Computed values

G0W0 with the Bethe-Salpeter equation (from r2SCAN) predicts that monoclinic Al4Y2Sr6O15 [C2] has a lowest G₀W₀-BSE excitation energy at Q = 0 of 6.17 eV and a calculated E_b of the optical-gap exciton of 0.63 eV.
G0W0 with the Bethe-Salpeter equation (from r2SCAN) gives TlSbO3 [R-3] a lowest G₀W₀-BSE excitation energy at Q = 0 of 3.89 eV and a calculated E_b of the optical-gap exciton of 0.43 eV.
G0W0 with the Bethe-Salpeter equation (from r2SCAN) gives orthorhombic TeO2 [P212121] a lowest G₀W₀-BSE excitation energy at Q = 0 of 4.52 eV and a calculated E_b of the optical-gap exciton of 0.34 eV.
G0W0 with the Wannier-Mott model (from r2SCAN) predicts that Ga3AlN4 [Pm] has a lowest G₀W₀-BSE excitation energy at Q = 0 of 4.03 eV.
G0W0 with the Bethe-Salpeter equation (from r2SCAN) gives monoclinic TaAuMg2O6 [P21/m] a lowest G₀W₀-BSE excitation energy at Q = 0 of 2.32 eV and a calculated E_b of the optical-gap exciton of 0.67 eV.